DFT results

[LC-ωPBE-D3(BJ)/SMD//B3LYP-D4] aqueous-phase scission by HCl of the Ga–N linkage in the [Ga(OH)3–NH2]⁻ cluster representing GaN in basic solution, 3 further explicit waters, etchant at 1 mol/L, its parts already together, a path on which the metal first binds the new group (remark: this method missed its lab check; includes the metal's uptake of water; the metal may hold too few waters): reactant-complex free energy at 25 °C, referenced to the free reactants = -106.9 kJ/mol, activation free energy from the separated reactants to the first transition state (Ga–Cl bond formation) at 25 °C = -98.0 kJ/mol, G(intermediate) − G(separated reactants) at 25 °C (bond intact, new non-aqua ligand on the metal) = -103.0 kJ/mol, G(TS2) − G(separated reactants) for the Ga–N bond-breaking step at 25 °C = -70.4 kJ/mol, product-complex free energy at 25 °C, referenced to the free reactants = -88.7 kJ/mol
[ωB97M-V/SMD//B3LYP-D4] the aqueous cleavage of the Si-O bond of Si(OH)2F-OSiH3 (a cluster model of SiO2) by OH⁻, 2 further explicit waters, etchant at 1 mol/L, associative path (remark: this method missed its lab check): reactant-complex free energy at 25 °C, referenced to the free reactants = -36.0 kJ/mol, activation free energy from the separated reactants to the first transition state (Si–O bond formation) at 25 °C = 19.8 kJ/mol, Gibbs energy of the addition intermediate at 25 °C measured from the isolated reactants = -40.8 kJ/mol, G(TS2) − G(separated reactants) for the Si–O bond-breaking step at 25 °C = -8.6 kJ/mol, product-complex free energy at 25 °C, referenced to the free reactants = -30.5 kJ/mol
[ωB97M-V/C-PCM//B3LYP-D4] the aqueous cleavage of the B-O bond of [B(OH)2F-OSiH3]⁻ (a cluster model of borosilicate glass) by water (helped by H3PO4), 3 further explicit waters, etchant at 1 mol/L, dissociative path (remark: this method missed its lab check): reactant-complex free energy at 25 °C, referenced to the free reactants = -7.8 kJ/mol, Gibbs energy of the first transition state relative to the separated reactants (B-O breaks, 25 °C) = 15.9 kJ/mol, Gibbs free energy of the intermediate (bond cleaved, nothing in its place) relative to the separated reactants at 25 °C = -12.0 kJ/mol, ΔG‡(TS2) with respect to the separated reactants for B–O bond formation at 25 °C = 15.1 kJ/mol, product-complex free energy at 25 °C, referenced to the free reactants = 5.4 kJ/mol
[LC-ωPBE-D3(BJ)/SMD//B3LYP-D4] aqueous cleavage of the Si-O bond of Si(CH3)2-O in the ring Si(CH3)2O(SiH2O)2 (a cluster model of a low-k organosilicate) by HF, 3 further explicit waters, etchant at 1 mol/L, associative path (remark: this method missed its lab check): reactant-complex free energy at 25 °C, referenced to the free reactants = 29.5 kJ/mol, Gibbs energy of the addition intermediate at 25 °C measured from the isolated reactants = 92.3 kJ/mol, product-complex free energy at 25 °C, referenced to the free reactants = 9.6 kJ/mol
[r2SCAN-D4/SMD//B3LYP-D4] wet-etch step in which aqueous HF2⁻ and NH4⁺ together break the Mo-O bond of the MoO3 model MoO2(OH)-OMoO2OH, 3 further explicit waters, etchant at 1 mol/L, its parts already together, a path on which the metal first binds the new group (remark: this method missed its lab check; includes the metal's uptake of water; the metal may hold too few waters; forms with a further bridge, which can be much lower, were left out): reactant-complex free energy at 25 °C, referenced to the free reactants = -22.7 kJ/mol, ΔG_TS1 referenced to the separate reactants (Mo–F bond making and H transfer, T = 25 °C) = -2.9 kJ/mol, G(intermediate) − G(separated reactants) at 25 °C (bond intact, new non-aqua ligand on the metal) = -25.8 kJ/mol, product-complex free energy at 25 °C, referenced to the free reactants = -10.5 kJ/mol
[r2SCAN-D4/SMD//B3LYP-D4] wet-etch step in which aqueous OH⁻ breaks the Si-O bond of the SiO2 cluster model Si(OH)3-OSiH3, 3 further explicit waters, etchant at 1 mol/L, associative path (remark: this method missed its lab check): reactant-complex free energy at 25 °C, referenced to the free reactants = -23.8 kJ/mol, ΔG_TS1 referenced to the separate reactants (Si–O bond making and H transfer, T = 25 °C) = 34.0 kJ/mol, Gibbs energy of the addition intermediate at 25 °C measured from the isolated reactants = 6.5 kJ/mol, G(TS2) − G(separated reactants) for the Si–O bond-breaking step at 25 °C = 26.5 kJ/mol, product-complex free energy at 25 °C, referenced to the free reactants = -24.8 kJ/mol
[ωB97M-V/C-PCM//B3LYP-D4] aqueous cleavage of the Si-O bond of SiF3-OB(OH)3⁻ (a cluster model of borosilicate glass) by HF with H3O⁺, 3 further explicit waters, etchant at 1 mol/L, its parts already together, associative path (remark: this method missed its lab check): reactant-complex free energy at 25 °C, referenced to the free reactants = -44.0 kJ/mol, ΔG_TS1 referenced to the separate reactants (Si–F bond making and H transfer, T = 25 °C) = -15.9 kJ/mol, free-energy difference at 25 °C (first intermediate, an adduct, minus separated reactants) = -56.7 kJ/mol, second-intermediate free energy referenced to the free reactants (adduct, 25 °C) = -43.3 kJ/mol, ΔG(isolated reactants → TS3) at 25 °C with the Si-O bond forming in TS3 = -30.9 kJ/mol, relative Gibbs energy of intermediate 3 (adduct, 25 °C, separated reactants = 0) = -60.5 kJ/mol
[PBE0-D3(BJ)/SMD//B3LYP-D4] the aqueous cleavage of the Ge-Si bond of GeH2(SiH3)-SiH3 (a cluster model of SiGe) by NH3, 3 further explicit waters, etchant at 1 mol/L, direct path with no adduct (remark: this method missed its lab check): reactant-complex free energy at 25 °C, referenced to the free reactants = 26.3 kJ/mol, ΔG(INT) relative to isolated reactants (bond cleaved, new group on central atom, T = 25 °C) = 159.5 kJ/mol, ΔG(TS2, 2 H transfers) vs. separated reactants at 25 °C = 168.6 kJ/mol, product-complex free energy at 25 °C, referenced to the free reactants = 55.1 kJ/mol
[ωB97M-V/SMD//B3LYP-D4] the aqueous oxidation of the Si-Si bond of Si(SiH3)2(OH)-SiH3 (a cluster model of silicon) by HO2⁻, 3 further explicit waters, etchant at 1 mol/L, multistep oxidation (remark: this method missed its lab check): reactant-complex free energy at 25 °C, referenced to the free reactants = -14.3 kJ/mol, activation free energy from the separated reactants to the first transition state (Si–O bond formation) at 25 °C = 16.3 kJ/mol, Gibbs energy of the addition intermediate at 25 °C measured from the isolated reactants = 0.8 kJ/mol, Gibbs free energy change from the separate reactants to transition state 2 (Si–O bond formation, Si–Si and O–O bond rupture, H transfer) at 25 °C = 15.3 kJ/mol, product-complex free energy at 25 °C, referenced to the free reactants = -531.7 kJ/mol
[LC-ωPBE-D3(BJ)/SMD//B3LYP-D4] aqueous-phase Si–O bond rupture by OH⁻ in a strained SiO2 model (SiF2-O unit of the SiF2O(SiH2O)2 ring), 3 further explicit waters, etchant at 1 mol/L, associative path (remark: this method missed its lab check): reactant-complex free energy at 25 °C, referenced to the free reactants = 32.1 kJ/mol, ΔG_TS1 referenced to the separate reactants (Si–O bond making and H transfer, T = 25 °C) = 32.4 kJ/mol, Gibbs energy of the addition intermediate at 25 °C measured from the isolated reactants = -53.4 kJ/mol, G(TS2) − G(separated reactants) for the Si–O bond-breaking step at 25 °C = -11.3 kJ/mol, product-complex free energy at 25 °C, referenced to the free reactants = -67.9 kJ/mol
[ωB97M-V/C-PCM//B3LYP-D4] aqueous-phase oxidation of GeH2(SiH3)-SiH3 (a cluster representing SiGe) at the Ge-Si bond by the HO2⁻ ion, 6 further explicit waters, etchant at 1 mol/L, multistep oxidation (remark: this method missed its lab check): reactant-complex free energy at 25 °C, referenced to the free reactants = 28.8 kJ/mol, activation free energy from the separated reactants to the first transition state (Si–O bond formation) at 25 °C = 30.2 kJ/mol, ΔG of the pre-cleavage intermediate measured from the separated reactants at 25 °C = 9.3 kJ/mol, Gibbs energy of the second transition state relative to the separated reactants (Ge-O forms, Ge-Si breaks, O-O breaks and H transfer, 25 °C) = 46.5 kJ/mol, product-complex free energy at 25 °C, referenced to the free reactants = -420.6 kJ/mol
[LC-ωPBE-D3(BJ)/SMD//B3LYP-D4] wet-chemical oxidation of the Ge-H bond in Ge(OH)3-H with aqueous PAA (peracetic acid), 3 further explicit waters, etchant at 1 mol/L, multistep oxidation (remark: this method missed its lab check): reactant-complex free energy at 25 °C, referenced to the free reactants = 23.2 kJ/mol, free energy of TS1 with respect to the isolated reactants at 25 °C (Ge–O formation with 2 H transfers) = 68.1 kJ/mol, Gibbs energy of the addition intermediate at 25 °C measured from the isolated reactants = 52.2 kJ/mol, Gibbs free energy of TS2 (H–O bond formation, Ge–H and O–O bond cleavage) relative to the separated reactants at 25 °C = 155.6 kJ/mol, product-complex free energy at 25 °C, referenced to the free reactants = -365.4 kJ/mol
[ωB97M-V/C-PCM//B3LYP-D4] Zr–N bond breaking by HF(aq) aided by H3O⁺(aq) at an oxidized zirconium nitride surface (cluster model: Zr(OH)3-NHZr(OH)3), 3 further explicit waters, etchant at 1 mol/L, its parts already together, a path on which the metal first binds the new group (remark: this method missed its lab check; includes the metal's uptake of water; the metal may hold too few waters; forms with a further bridge, which can be much lower, were left out): reactant-complex free energy at 25 °C, referenced to the free reactants = -223.7 kJ/mol, activation free energy from the separated reactants to the first transition state (Zr–F bond formation) at 25 °C = -212.5 kJ/mol, G(intermediate) − G(separated reactants) at 25 °C (bond intact, new non-aqua ligand on the metal) = -275.0 kJ/mol, product-complex free energy at 25 °C, referenced to the free reactants = -342.5 kJ/mol
[ωB97M-V/C-PCM//B3LYP-D4] the aqueous cleavage of the Si-O bond of Si(OH)3-OSiH3 (a cluster model of SiO2) by HF with acetic acid, 3 further explicit waters, etchant at 1 mol/L, its parts already together, associative path (remark: this method missed its lab check): reactant-complex free energy at 25 °C, referenced to the free reactants = 29.6 kJ/mol, activation free energy from the separated reactants to the first transition state (Si–F bond formation) at 25 °C = 54.7 kJ/mol, free-energy difference at 25 °C (first intermediate, an adduct, minus separated reactants) = 43.5 kJ/mol, Gibbs free energy of TS3 (2 H transfers) relative to the separated reactants at 25 °C = 47.8 kJ/mol, relative Gibbs energy of intermediate 3 (adduct, 25 °C, separated reactants = 0) = 44.6 kJ/mol, product-complex free energy at 25 °C, referenced to the free reactants = 11.4 kJ/mol
[LC-ωPBE-D3(BJ)/SMD//B3LYP-D4] the aqueous oxidation of the Si-H bond of SiH(SiH3)2-H (a cluster model of silicon) by H2O2 with F⁻, 3 further explicit waters, etchant at 1 mol/L, its parts already together, multistep oxidation (remark: this method missed its lab check): reactant-complex free energy at 25 °C, referenced to the free reactants = 20.5 kJ/mol, activation free energy from the separated reactants to the first transition state (Si–F bond formation) at 25 °C = 66.1 kJ/mol, Gibbs energy of the addition intermediate at 25 °C measured from the isolated reactants = 60.9 kJ/mol, Gibbs free energy of TS2 (H–O formation, Si–H and O–O cleavage, H transfer) relative to the separated reactants at 25 °C = 148.9 kJ/mol, product-complex free energy at 25 °C, referenced to the free reactants = -387.8 kJ/mol
[ωB97M-V/SMD//B3LYP-D4] HF-mediated Si–N bond scission in the SiCN model cluster Si(CH3)2(NH2)-NHSiH3 in water, 3 further explicit waters, etchant at 1 mol/L, associative path (remark: this method missed its lab check): reactant-complex free energy at 25 °C, referenced to the free reactants = -8.2 kJ/mol, activation free energy from the separated reactants to the first transition state (Si–F bond formation) at 25 °C = 7.3 kJ/mol, free-energy difference at 25 °C (first intermediate, an adduct, minus separated reactants) = -28.0 kJ/mol, second-intermediate free energy referenced to the free reactants (adduct, 25 °C) = 27.8 kJ/mol, TS3 free energy vs. free reactants (H transfer with Si-N bond rupture, 25 °C) = 30.8 kJ/mol, product-complex free energy at 25 °C, referenced to the free reactants = -60.3 kJ/mol
[LC-ωPBE-D3(BJ)/SMD//B3LYP-D4] H3O⁺-assisted HF attack on SiH2(OH)–OSiH3 (molecular model of hydrogen silsesquioxane) in water with cleavage of the Si–O bond, 3 further explicit waters, etchant at 1 mol/L, its parts already together, associative path (remark: this method missed its lab check): reactant-complex free energy at 25 °C, referenced to the free reactants = 32.2 kJ/mol, free energy of TS1 with respect to the isolated reactants at 25 °C (Si–F formation with 3 H transfers) = 60.7 kJ/mol, free-energy difference at 25 °C (first intermediate, an adduct, minus separated reactants) = 22.7 kJ/mol, second-intermediate free energy referenced to the free reactants (adduct, 25 °C) = 49.2 kJ/mol, relative Gibbs energy of intermediate 3 (adduct, 25 °C, separated reactants = 0) = 29.1 kJ/mol, product-complex free energy at 25 °C, referenced to the free reactants = 20.6 kJ/mol
[ωB97M-V/SMD//B3LYP-D4] HBr-mediated Ga–As bond scission in the GaAs model cluster Ga(OH)2(H2O)-AsH2 in water, 3 further explicit waters, etchant at 1 mol/L, its parts already together, a path on which the metal first binds the new group (remark: this method missed its lab check; includes the metal's uptake of water; the metal may hold too few waters): reactant-complex free energy at 25 °C, referenced to the free reactants = -28.2 kJ/mol, activation free energy from the separated reactants to the first transition state (Ga–Br bond formation) at 25 °C = -14.2 kJ/mol, free energy of intermediate 1 (bond not yet cleaved, new ligand other than water bound to the metal) at 25 °C with respect to the separated reactants = -44.6 kJ/mol, G_rel of the 2nd TS (H transfer, 25 °C, reference: reactants at infinite separation) = 34.0 kJ/mol, ΔG(IM2) relative to isolated reactants (bond unbroken, new metal-bound group other than H₂O, T = 25 °C) = -5.7 kJ/mol, product-complex free energy at 25 °C, referenced to the free reactants = -29.4 kJ/mol
[ωB97M-V/SMD//B3LYP-D4] the aqueous cleavage of the Si-Si bond of Si(OH)-Si across the dimer of a nine-atom cage cut from Si(100) and capped with H (a cluster model of silicon) by OH⁻, 3 further explicit waters, etchant at 1 mol/L, direct path with no adduct (remark: this method missed its lab check): reactant-complex free energy at 25 °C, referenced to the free reactants = -19.3 kJ/mol, ΔG(TS1) vs. separated reactants (Si-O forms, Si-Si breaks, 25 °C) = 46.2 kJ/mol, ΔG(INT) relative to isolated reactants (bond cleaved, new group on central atom, T = 25 °C) = -36.4 kJ/mol, G_rel of the 2nd TS (H transfer, 25 °C, reference: reactants at infinite separation) = -18.0 kJ/mol, product-complex free energy at 25 °C, referenced to the free reactants = -97.9 kJ/mol
[ωB97M-V/C-PCM//B3LYP-D4] water attack on cluster-modeled Al2O3 (Al(OH)F(H2O)-OAl(OH)2(H2O)) with Al-O bond rupture in aqueous solution, 3 further explicit waters, in pure water, hydrolysis (remark: this method missed its lab check; includes the metal's uptake of water; the metal may hold too few waters; forms with a further bridge, which can be much lower, were left out): reactant-complex free energy at 25 °C, referenced to the free reactants = -25.6 kJ/mol, Gibbs energy of the transition state relative to the separated reactants (Al-O breaks and H transfer, 25 °C) = 11.9 kJ/mol, product-complex free energy at 25 °C, referenced to the free reactants = -1.7 kJ/mol
[r2SCAN-D4/SMD//B3LYP-D4] aqueous cleavage of the Si-O bond of Si-OH at a corner of the cage Si4O6, whose other corners bear H (a cluster model of SiO2) by HF with H3O⁺, 3 further explicit waters, etchant at 1 mol/L, its parts already together, associative path (remark: this method missed its lab check): reactant-complex free energy at 25 °C, referenced to the free reactants = 29.5 kJ/mol, activation free energy from the separated reactants to the first transition state (Si–F bond formation) at 25 °C = 46.1 kJ/mol, free-energy difference at 25 °C (first intermediate, an adduct, minus separated reactants) = 36.6 kJ/mol, second-intermediate free energy referenced to the free reactants (adduct, 25 °C) = 27.7 kJ/mol, ΔG‡ for Si-O bond cleavage via TS3 measured from the separated reactants at 25 °C = 38.0 kJ/mol, product-complex free energy at 25 °C, referenced to the free reactants = 26.7 kJ/mol
[ωB97M-V/SMD//B3LYP-D4] aqueous-phase Si-C bond scission by acidic hydrolysis (H3O⁺) in the Si(CH2SiH3)(OH)2-CH2SiH3 cluster model of SiC or SiCO, 3 further explicit waters, etchant at 1 mol/L, direct path with no adduct (remark: this method missed its lab check; probably too high, as the hydronium must stay beside the bond): reactant-complex free energy at 25 °C, referenced to the free reactants = 29.4 kJ/mol, Gibbs energy at 25 °C of the hydrogen-transfer transition state TS1 with respect to the infinitely separated reactants = 158.2 kJ/mol, ΔG of the pre-cleavage intermediate measured from the separated reactants at 25 °C = 126.8 kJ/mol, product-complex free energy at 25 °C, referenced to the free reactants = -43.3 kJ/mol
[r2SCAN-D4/SMD//B3LYP-D4] H3PO4-mediated Si–N bond scission in the SiCN model cluster Si(OH)3-N(CH3)2 in water, 3 further explicit waters, etchant at 1 mol/L, associative path (remark: this method missed its lab check): reactant-complex free energy at 25 °C, referenced to the free reactants = -40.9 kJ/mol, activation free energy from the separated reactants to the first transition state (Si–O bond formation) at 25 °C = -21.9 kJ/mol, Gibbs energy of the addition intermediate at 25 °C measured from the isolated reactants = -46.7 kJ/mol, G(TS2) − G(separated reactants) for the Si–N bond-breaking step at 25 °C = -19.4 kJ/mol, product-complex free energy at 25 °C, referenced to the free reactants = -111.8 kJ/mol
[r2SCAN-D4/SMD//B3LYP-D4] reaction in which H2O2 in water oxidizes the germanium–silicon bond of the SiGe model cluster Ge(SiH3)(OH)2-SiH3, no further explicit waters, etchant at 1 mol/L, one-step oxidation (remark: this method missed its lab check): reactant-complex free energy at 25 °C, referenced to the free reactants = 15.4 kJ/mol, Gibbs energy of the transition state relative to the separated reactants (Ge-O forms, Si-O forms, Ge-Si breaks, O-O breaks and H transfer, 25 °C) = 88.9 kJ/mol, product-complex free energy at 25 °C, referenced to the free reactants = -443.2 kJ/mol